Calculated properties

We ran HSE06 on the C_N defect in LiSi2N3 (Cmc2_1) (Wyck. 8b, frac. coords. 0.2 0.36 0.13) and found that its (+1/0) CTL above the VBM is 0.15 eV, its (+1/0) CTL below the CBM is 6.35 eV, its (0/-1) CTL above the VBM is 1.92 eV and its (0/-1) CTL below the CBM is 4.58 eV.

We ran r²SCAN on the (100) surface of NiPd5 (P4/mmm) (ending in half a plane of Pd over NiPd2) and found that its site-projected magnetic moment of the outermost Pd atoms is 0.35 μ_B and its site-projected magnetic moment of the outermost Ni atoms is 1.17 μ_B.

We ran r²SCAN on calcium strontium orthosilicate(10-1) (P2_1/m) (outermost layer Ca, subsurface O) and found that its directionally averaged tensile surface stress is 0.8 N/m.

We ran HSE06 on MgZn2BeO4(110) (I-42m) (outermost layer MgBeO2, subsurface O, from the bulk band edges) and found that its electron affinity is 2.83 eV.

When zinc selenite(010) (Pbca) (outermost layer O, subsurface Se, from the bulk band edges) is calculated with r²SCAN, the VBM depth below vacuum is 6.70 eV.

When the O_N defect in CuC3NH4I (P-1) is calculated with r²SCAN+rVV10 with HSE06 band edges (remark: further charges may be stable), the number of unpaired electrons (q = 0) is 1.

When the v_Cu defect in silver copper sulfide (Pnma) (under the most favorable growth conditions for the defect) is calculated with r²SCAN with HSE06 band edges, the formation energy E_f of the defect with charge 0 for a Fermi level at the top of the valence band is 0.62 eV and the formation energy E_f of the defect with charge -1 for a Fermi level at the top of the valence band is 0.65 eV.

When the (001) surface of Gd2TiO5 (Pnma) (ending in O over Gd) is calculated with r²SCAN, the energy of filled surface states above the top of the valence band is 0.27 eV, the energy of the lowest unoccupied surface state below the CBM is 0.43 eV and the directionally averaged tensile surface stress is 2.3 N/m.

We ran r²SCAN+rVV10 with HSE06 band edges on O on P's site in zinc-blende InP (F-43m) (in the growth that favours it most) and found that its defect formation energy at mid-gap is 1.55 eV.

We ran r²SCAN with HSE06 band edges on Ti on Ag's site in Ag2Ti4O9 (C2/m) (site 4i at 0.02 0 0.38) (remark: further charges may be stable) and found that its zero-phonon line for hole capture in charge state +2 is 1.67 eV, its Franck-Condon shift d_FC for capture of a hole by a center of charge +2 is 0.81 eV, its mean phonon energy ħω for hole capture at q = +2 is 70 meV, its lower-bound Huang-Rhys factor for capture of a hole by the defect with charge +2 is 11.7, its crossing-point barrier for nonradiative multiphonon hole capture by the center in charge state +2 is 0.22 eV and its photoluminescence peak energy for radiative recombination of a valence-band hole with the defect in charge state +2 is 0.86 eV.

We ran r²SCAN on the v_Sn^0 defect in Y4SnGeN2 (P-6m2) (Sn-rich conditions) (remark: Another defect let the crystal relax to a form that is 4 meV per atom lower, so the crystal may be unstable, though in a metal so small a gain may come from the sampling of k-points) and found that its ΔE_f is 2.35 eV.

We ran r²SCAN+rVV10 with HSE06 band edges on SrSbS2F (P-1) and found that its p-type Fermi-level pinning energy relative to the valence band maximum is 0.27 eV.

When the Sb_Ge defect in Be2Ge2AsP3 (C2) is calculated with r²SCAN with HSE06 band edges, the FWHM at 300 K of the luminescence from hole capture by a centre of charge 0 is 0.27 eV.

We ran HSE06 on the O_i defect in polar orthorhombic hafnium oxide (Pca2_1) (remark: shallow levels aren't counted) and found that its most negative stable charge state is -2 e.

When V on In's site in BiInS3 (Pnma) is calculated with r²SCAN+rVV10 with HSE06 band edges, the PL FWHM (300 K, electron capture, initial charge +1) is 0.48 eV.

We ran r²SCAN with HSE06 band edges on interstitial O in SrTeO4 (Pbcn) (in the growth that favours it most) (remark: further charges may be stable) and found that its defect formation energy at mid-gap is 2.71 eV.

We ran r²SCAN on the v_Ge^0 defect in ZrPdGe (Pnma) (Ge-rich conditions) and found that its ΔE_f is 3.24 eV.

We ran r²SCAN on LiYbAlF6 (P-31c) and found that its distance to the convex hull is 0.0 meV atom⁻¹, its cohesive energy of the solid is 5.17 eV per atom, its crystal density is 4.96 g/cm3 and its E_form (SOC) is -3.766 eV per atom.

When V7Sn(101) (I4/mmm) (outermost layer half a layer of Sn, subsurface V) is calculated with r²SCAN, the outward relaxation of surface Sn atoms relative to the slab center is -0.04 angstrom.

When C5H6O6U(011) (P2_1/c) (outermost layer O, subsurface half a layer of O and H) is calculated with r²SCAN+rVV10, the energy of filled surface states above the top of the valence band is 1.32 eV, the energy of the lowest unoccupied surface state below the CBM is 0.17 eV and the directionally averaged tensile surface stress is 0.3 N/m.

We ran r²SCAN on vacancy-assisted diffusion of substitutional Pt on Co sites in hcp cobalt (remark: In r2SCAN this host's supercell distorts by itself, as its close-packed layers shift by about 0.02 Å into pairs, which gains about 0.3 eV) and found that its E_mig for 3D diffusion is 0.92 eV, its energy at the top of the highest solute-atom jump is 0.92 eV and its Arrhenius activation energy for diffusion is 2.58 eV. In the lab, Co (phase not stated) shows an activation energy of diffusion of 279.3 kJ/mol (polycrystal, for Pt, 1354 to 1481 K, ferromagnetic and paramagnetic ranges, radiotracer).

We ran r²SCAN on L21 Ni2MnGa(110) (outermost layer Ni2MnGa, subsurface Ni2MnGa) and found that its γ_surf is 1.65 J/m2.

When a random solid solution of La0.25Y0.75NbO4 (C2/c) is calculated with r²SCAN, the average La–O bond length is 2.47 angstrom and the average Y–O bond length is 2.37 angstrom.

When the F_O-Ti_Hf associate in hafnon (hafnium silicate) is calculated with r²SCAN, the (+1/0) CTL above the VBM is 2.86 eV, the (0/-1) CTL above the VBM is 5.06 eV and the (-1/-3) CTL above the VBM is 5.74 eV.